compound & space group & case & method & result \\
\hline
MnFe6Co2 & C2/m & (100) surface & DFT-r2SCAN & surface energy 2.32 J/m2 \\
CsRbZnPb & Pnma, no. 62 & - & DFT-HSE06 & calculated least direct gap 0.55 eV; calculated band gap with spin-orbit coupling 0.50 eV; density 4.63 g/cm³; energy above competing phases 15 meV/atom \\
MgGeTeO6 & P42nm & temperature: 300 & Boltzmann equation in PET-MAD, on a structure that the potential relaxed and DFT didn't & mean lattice thermal conductivity at 300 K by the Boltzmann equation in a learned potential 23.50 W/(m K); lattice thermal conductivity in its best direction at 300 K by the Boltzmann equation in a learned potential 26.31 W/(m K); lattice thermal conductivity in its worst direction at 300 K by the Boltzmann equation in a learned potential 22.10 W/(m K); ratio of the best direction's lattice thermal conductivity to the worst's at 300 K by the Boltzmann equation in a learned potential 1.19; mean lattice thermal conductivity with one isotope of each element at 300 K by the Boltzmann equation in a learned potential 24.25 W/(m K); mean width of the phonons, as a share of their frequency, at 300 K by the Boltzmann equation in a learned potential 0.84 % \\
Rb3MgTiBr9 & P6_3, no. 173 & - & r2SCAN with independent particles and HSE06's gap, at 589 nm & birefringence at 589 nm, if that lies below the direct gap 0.011; refractive index at 589 nm, if that lies below the direct gap 2.02 \\
CsRbKSb & F-43m, no. 216 & - & DFT-HSE06 & calculated band gap 1.68 eV \\
Ti2W3Re2Os & R-3m, no. 166 & - & DFT-r2SCAN & net moment 0.00 μB/atom \\
PbS3 & P2_1/m, no. 11 & - & DFT-HSE06 & calculated band gap 0.44 eV \\
TiNbB4 & P6/mmm, no. 191 & - & DFT-PBEsol & shear modulus 253 GPa; Young's modulus 585 GPa \\
chalcopyrite ZnGeN2 & - & temperature: 300, mass of: N, mass: 3.5 & Boltzmann equation in r2SCAN, with N's mass set to 3.5 & share of the lattice thermal conductivity that is tunnelling between modes at 300 K by the Boltzmann equation in r2SCAN, with one element's mass changed 0.36 %; share of the heat-carrying phonons' scattering that is by four-phonon collisions at 300 K by the Boltzmann equation in r2SCAN, with one element's mass changed 2.4 %; free path beyond which half of the heat is carried at 300 K by the Boltzmann equation in r2SCAN, with one element's mass changed 434.0 nm; lattice thermal conductivity along a at 300 K by the Boltzmann equation in r2SCAN, with one element's mass changed 75.42 W/(m K); lattice thermal conductivity along b at 300 K by the Boltzmann equation in r2SCAN, with one element's mass changed 75.42 W/(m K); lattice thermal conductivity along c at 300 K by the Boltzmann equation in r2SCAN, with one element's mass changed 88.09 W/(m K) \\
LaCu9Zn4 & I4/mcm, no. 140 & - & DFT-r2SCAN & phonon-limited resistivity at 300 K along the best direction in r2SCAN 21.89 μΩ cm; ratio of the highest to the lowest resistivity by direction in r2SCAN 1.20; phonon-limited resistivity at 77 K by Ziman's formula in r2SCAN 4.58 μΩ cm; rise of the phonon-limited resistivity with temperature at 300 K in r2SCAN 0.351 % per K; Drude lifetime of the electrons at 300 K in r2SCAN 9.1 fs; plasma energy in r2SCAN 4.68 eV \\
Cs8AuTl6In5 & R-3c, no. 167 & - & r2SCAN+rVV10 & net moment 0.00 μB/atom \\
Be2GeSiP4 & Pc, no. 7 & - & evGW0 from r2SCAN & least direct gap by evGW0 2.16 eV \\
Li11NiV3O10F5 & C2 & - & r2SCAN+U & shear modulus 70 GPa; Young's modulus 171 GPa \\
HfNb2C3 & P4/nmm, no. 129 & - & DFT-r2SCAN & bulk modulus 288 GPa \\
Tl2Pb2O3 & I2_13, no. 199 & temperature: 300 & Boltzmann equation in r2SCAN & mean width of the phonons, as a share of their frequency, at 300 K by the Boltzmann equation in r2SCAN 8.46 % \\
Y3Ga3Cr2O12 & Ia-3d & - & DFT-r2SCAN & shear modulus 88 GPa; Young's modulus 228 GPa \\